Simulation summary

Within PBEsol, monoclinic IrCo3Si8 (C2/m, #12) is found to have a density of electronic states g(E) within roughly 0.4 eV on either side of the Fermi level of 0.347 states/eV per atom.
orthorhombic Al7CoTi4 (Imm2, #44) (-4.5% biaxial strain parallel to (001)) was studied in SCAN, where its density of electronic states g(E) within roughly 0.4 eV on either side of the Fermi level equals 0.518 states/eV per atom.
Hf2ZrNbO8 (Pmm2) (+1.6% biaxial strain in the (001) plane) was studied in LDA (remark: doubtful), where its density of electronic states g(E) within roughly 0.4 eV on either side of the Fermi level equals 0.301 states/eV per atom.
Within PBEsol, hexagonal Sn4Cu3Au (P-6m2, #187) ([1-100]–[0001] shear strain: +1.8%) is found to have a density of electronic states g(E) within roughly 0.4 eV on either side of the Fermi level of 0.341 states/eV per atom, an energy difference ΔE with respect to the unstrained lattice of 0.909 meV per atom and a shearing stress (τ) of 0.838 GPa.
Within LDA, monoclinic NbTa7C2N2 (Pm, #6) (-1.2% biaxial strain parallel to (010)) is found to have a density of electronic states g(E) within roughly 0.4 eV on either side of the Fermi level of 0.366 states/eV per atom.
Within r²SCAN, cubic cobalt diarsenide (Pa-3, #205) is found to have a density of electronic states g(E) within roughly 0.4 eV on either side of the Fermi level of 0.793 states/eV per atom and a ΔE relative to P21/c of 211.1 meV per atom.
Within PBE, spinel cobalt(II,III) sulfide (+2% biaxial strain parallel to (001)) is found to have a density of electronic states g(E) within roughly 0.4 eV on either side of the Fermi level of 0.685 states/eV per atom, an energy difference ΔE with respect to the unstrained lattice of 6.308 meV per atom and an average in-plane normal stress (+ tensile, − compressive) of 3.503 GPa.
monoclinic Pt3Ti2Zr2Si5 (C2, #5) was studied in PBEsol, where its density of electronic states g(E) within roughly 0.4 eV on either side of the Fermi level equals 0.616 states/eV per atom.
hexagonal WVN2 (P-6m2, #187) was studied in r²SCAN, where its density of electronic states g(E) within roughly 0.4 eV on either side of the Fermi level equals 0.345 states/eV per atom.
Within PBE, orthorhombic MoHfSi (Pnma, #62) is found to have a density of electronic states g(E) within roughly 0.4 eV on either side of the Fermi level of 0.447 states/eV per atom.
trigonal Sn5SSe5Te4 (P3m1, #156) (using the Pt5SSe5Te4 cell parameters) was studied in PBE+D3(BJ) (remark: doubtful: the average over energy may be far from the value at the Fermi level itself, and can even change the other way), where its density of electronic states g(E) within roughly 0.4 eV on either side of the Fermi level equals 0.357 states/eV per atom.
orthorhombic NbScB2 (Pmc2_1, #26) was studied in PBEsol, where its density of electronic states g(E) within roughly 0.4 eV on either side of the Fermi level equals 0.527 states/eV per atom.